- SnTiSe4, In_Sn center in a sheet, with 25% indium: rSCAN electronic density of states near the Fermi level (within about 0.4 eV) 0.265 states/eV per atom
- rhombohedral Li4Rh2HgSi in R3m, In_Si center, 1 of 4 replaced: LDA (remark: doubtful) substitution energy 0.8 eV
- tetragonal Cs2ClBr in P4/mmm, S_Br center, +1.2% biaxial strain in the (001) plane, 1/8 doping: PBE+D3(BJ) (remark: doubtful: it includes the strain energy of another functional's geometry) substitution energy 3.2 eV
- GeSe2 (germanium diselenide), (110) slab, about 7 Å thick, with sulfur in place of the outermost selenium: LDA electronic density of states at the Fermi level N(EF) 0.365 states/eV per atom
- Sc3In3Y2N8 in Pm: optB88-vdW (remark: doubtful) direction-averaged hole mass mh (harmonic mean) 0.542 m₀
- cubic SrB6 (strontium hexaboride) in Pm-3m, (311) surface plane, film thickness 5.0 Å: r²SCAN average nearest-neighbour interatomic distance 1.834 Å, separation of the film's two opposite outermost atomic planes 4.757 Å, minimum interatomic distance 1.611 Å
- epsilon-indium(III) sulfide (0001) surface, film thickness 8.7 Å: LDA average nearest-neighbour interatomic distance 2.551 Å, separation of the film's two opposite outermost atomic planes 5.970 Å, minimum interatomic distance 2.489 Å
- monoclinic Hf2ZrS5Te in Cm, freestanding sheet, 2-layer: PBE+D3(BJ) (remark: doubtful) electronic density of states near the Fermi level (within about 0.2 eV) 0.104 states/eV per atom
- monoclinic Zr3NbW2N6 in Cm: r²SCAN electronic density of states near the Fermi level (within about 0.4 eV) 0.273 states/eV per atom
- MgZn2O3, (010) film, about 15 Å thick ({110} on the underlying cubic axes), with Cd for the outermost Zn: GGA-PBEsol EA 4.6 eV
- NaCl-type lutetium mononitride (001) surface, film thickness 9.5 Å: PBE+rVV10L IP 3.4 eV
- trigonal Sn2GeSe6 in P-31m, freestanding sheet, 2-layer: PBEsol+D3(BJ) EA 5.4 eV
- rutile-type zirconium dioxide (100) surface, film thickness 9.8 Å: GGA-PBEsol surface energy σ 1.3 J/m^2; vs lab value: ZrO2 (phase not stated): mean surface energy = 0.6 J/m²
- wurtzite ZnTe in P63mc, (11-20) surface, 6.4 Å film: HSE06@PBE EA 3.2 eV; vs lab value: ZnTe (zincblende, F-43m): electron affinity = 3.53 eV
- guanajuatite (bismuth(III) selenide), freestanding sheet, 1 ML: r2SCAN+D3(BJ) EA 4.3 eV
- monoclinic ZrSnS4 in P2/m, As_S center (next to 1 Sn and 2 Zr), 1 of 16 replaced: rev-vdW-DF2 unit-cell parameter a 5.724 Å, b 3.679 Å, lattice constant c 6.525 Å, ΔV/V (per-atom volumes) -0.283 %
- trigonal TaNbMoP3 in P3m1, C_i⁰ center, 24-atom supercell at +1% (0001) epitaxial strain: GGA-PBEsol electronic density of states near the Fermi level (within about 0.4 eV) 0.401 states/eV per atom
- FePd in R-3m, neutral Pd vacancy, 32-atom cell: GGA-PBE electronic density of states near the Fermi level (within about 0.4 eV) 1.007 states/eV per atom, spin polarisation of the electronic states near the Fermi level -64.64 %, net spin magnetisation per cell 50.88 μB, largest atomic spin magnetic moment 2.984 μB
- orthorhombic ScAlGa in Imma: r²SCAN electronic density of states near the Fermi level (within about 0.4 eV) 0.461 states/eV per atom, energy of mixing ΔE_mix (reference states: ScAl2 and ScGa2, both in space group Fd-3m) -24.02 meV per atom
- monoclinic SiCO4 in P2_1, B_C center, 1 of 4 replaced: GGA-PBEsol substitution energy -2.4 eV
- monoclinic In2Ga2PSb3 in C2: PET-MAD-S 1.6+D3(BJ) (machine-learned potential) shear modulus (VRH average) 27.98 GPa, Young's modulus (Voigt–Reuss–Hill average) 71.19 GPa, highest Γ-point phonon frequency of the simulation cell 331.1 cm⁻¹, Poisson's ratio (Hill) 0.272, hardness (Vickers, empirical estimate) 4.225 GPa, polycrystalline longitudinal elastic wave velocity vl 4.024 km/s
- HfTa2NbC4 in C2/m: PET-OMat-S (machine-learned potential) atomic volume 12 Å^3/atom
- tetragonal Zn5S4Te (100) surface in I-4m2, film thickness 3.9 Å: r2SCAN+D3(BJ) (remark: doubtful: it includes the strain energy of another functional's geometry) surface energy σ 0.5 J/m^2
- tetragonal Sn3GeS8 in I-42m: PBE+D3(BJ) (remark: doubtful) direction-averaged hole mass mh (harmonic mean) 1.592 m₀